We ran HSE06 (partly with r2SCAN force constants) + T-matrix and Boltzmann transport on Mg on C's site in 4H-SiC (P63mc) (4H polytype, quasi-cubic (k) C site, charge +4, Mg relaxed off the site, like an interstitial beside a vacancy, no free-carrier scattering, 1e20 defects/cm³) (remark: the same calculation in r2SCAN missed its lab check on dopants that give free carriers; the defect's scattering is probably a little low; from a small supercell, whose images affect the defect strongly; rough, as an atom is too loosely held to be harmonic) and found that its average phonon-defect relaxation rate 1/τ at 2 THz, force-constant change only is 2.0 ns⁻¹, its average phonon-defect relaxation rate 1/τ at 3 THz, force-constant change only is 160 ns⁻¹, its average phonon-defect relaxation rate 1/τ at 4 THz, force-constant change only is 14 ns⁻¹, its average phonon-defect relaxation rate 1/τ at 6 THz, force-constant change only is 130 ns⁻¹, its average phonon-defect relaxation rate 1/τ at 8 THz, force-constant change only is 190 ns⁻¹ and its average phonon-defect relaxation rate 1/τ at 12 THz, force-constant change only is 220 ns⁻¹.